Calculated properties

When Re_Ta in Heusler AlCo₂Ta (1 in 8) is calculated with PET-OMat-S (machine-learned potential), the substitution energy is 1.43 eV. We ran MACE-MPA-0 (machine-learned potential) on N_O (site 3 of 3) in BaI₂O₆ (C2/c, no. 15) (1 in 24) and found that its substitution energy is 4.65 eV. We ran PET-OMat-S (machine-learned potential) on Pb_Hf (6-fold site) in Hf₃Si₂ (hafnium silicide) (P4/mbm, no. 127) (1 in 18) and found that its substitution energy is 3.41 eV. We ran MS0 on Zn substituting for Hg in Cd3HgS4 (P-43m) (1 in 4) (remark: doubtful) and found that its substitution energy is -1.27 eV. When In substituting for Mg in MgYCuP2 (P3m1) (1 in 9) is calculated with HSE06 (remark: doubtful), the substitution energy is 2.05 eV. When Hf substituting for Y in Mg5La2Y (C2/m) (1 in 4) is calculated with HSE06, the substitution energy is 1.27 eV. When Sb_Ge (site 2 of 3) in TiGe₃O₈ (Pmmm, no. 47) (1 in 9) is calculated with r²SCAN+rVV10, the substitution energy is 1.89 eV. We ran r²SCAN+D3(BJ)-ATM on S_Br in OsCs₂Cl₅Br (I4mm, no. 107) (1 in 4) and found that its substitution energy is 0.86 eV. When Ta_Cd in stannite copper cadmium germanium selenide (1 in 4) is calculated with LDA (remark: doubtful: it includes the strain energy of another functional's geometry), the substitution energy is 1.33 eV. When S_Br (site 2 of 5) in CsHf₂Br₉ (cesium hafnium bromide) (P2/c, no. 13) (1 in 36) is calculated with r²SCAN, the substitution energy is 2.36 eV. When Hf substituting for Zr in ZrCu2Ga (P63/mmc) (1 in 8) is calculated with HSE06, the substitution energy is 0.22 eV. We ran PET-OMAD-S (machine-learned potential) on Ge_Tl in AgCuTl₂Cl₆ (silver copper thallium chloride) (I4/mmm, no. 139) (1 in 8) (remark: doubtful: the cell's symmetry or starting geometry may have kept it from a lower structure) and found that its substitution energy is 1.42 eV. We ran r²SCAN on Cl substituting for S (site 1 of 4) in Hf3Zr2S8Te2 (P-3m1) (1 in 32) (remark: doubtful: it includes the strain energy of another functional's geometry) and found that its substitution energy is 0.00 eV. When Ba_Ta in Ta (elemental tantalum) (Im-3m, no. 229) (1 in 32) is calculated with SevenNet-l3i5 (machine-learned potential), the substitution energy is 5.27 eV. We ran r²SCAN on Cd substituting for Si (site 2 of 4) in SiO2 (P1) (1 in 8) (remark: doubtful) and found that its substitution energy is 10.48 eV. We ran LDA on Sb substituting for Ge (site 4 of 4) in Si5CGe4 (P1) (1 in 12) (remark: doubtful: it includes the strain energy of another functional's geometry) and found that its substitution energy is 0.95 eV. We ran PBEsol on Pt_Zn in gahnite (zinc aluminate) (1 in 4) and found that its substitution energy is 6.32 eV. We ran HSE06 on Li_Ag in intermetallic La₆AuAg (C2/m, no. 12) (1 in 4) and found that its substitution energy is 0.42 eV. We ran HSE06 on Cr_Cu in orthorhombic lanthanum copper oxide (1 in 4) (remark: doubtful: it includes the strain energy of another functional's geometry) and found that its substitution energy is -4.60 eV. We ran PBEsol on Ta substituting for Zr in ZrHg (P4/mmm) (1 in 16) and found that its substitution energy is 1.21 eV. When Cl_C in MAX-phase GaMo₂C (1 in 8) is calculated with HSE06 (remark: doubtful: it includes the strain energy of another functional's geometry), the substitution energy is 3.10 eV. We ran r²SCAN on Zn_Ti in D019 trititanium aluminide (1 in 18) and found that its substitution energy is 0.30 eV. When Sr_Ba (next to 4 Ag and 3 Cu) in intermetallic Ba₂AgCu (Pmc2₁, no. 26) (1 in 16) is calculated with PBEsol, the substitution energy is -0.07 eV. We ran HSE06 on Cd_In in intermetallic Au₂In (Cmc2₁, no. 36) (1 in 12) (remark: doubtful) and found that its substitution energy is 0.13 eV. We ran HSE06 on Al_W in bcc wolfram (1 in 32) and found that its substitution energy is 0.03 eV. When Ni_Zn in chalcopyrite zinc silicon diphosphide (I-42d, no. 122) (1 in 8) is calculated with AM05 (remark: doubtful: it includes the strain energy of another functional's geometry), the substitution energy is 0.80 eV. When Hg substituting for Au (next to 2 Au, 3 In and 4 Sb) in Au4In3Sb (Pmm2) (1 in 16) is calculated with r²SCAN+SOC (remark: doubtful: it includes the strain energy of another functional's geometry), the substitution energy is 0.41 eV. We ran r²SCAN on Pd_Li in Li₂CrF₆ (lithium chromium fluoride) (P4₂/mnm, no. 136) (1 in 8) (remark: doubtful) and found that its substitution energy is 4.21 eV. We ran r²SCAN on Ge_Sb (site 5 of 6) in InGaSb₂ (indium gallium antimonide) (Pm, no. 6) (1 in 12) and found that its substitution energy is 0.68 eV. We ran SevenNet-0 (machine-learned potential) on Bi_Se in Hg₃Se₂Cl₂ (I2₁3, no. 199) (1 in 8) and found that its substitution energy is 0.33 eV. When Ge_As (next to 2 Al and 2 Ga) in Al₃Ga₅As₂Sb₆ (Pm, no. 6) (1 in 4) is calculated with vdW-DF2, the substitution energy is 0.83 eV. When Ni substituting for Mn in Mg3MnO4 (Cmmm) (1 in 8) is calculated with r²SCAN, the substitution energy is 1.34 eV.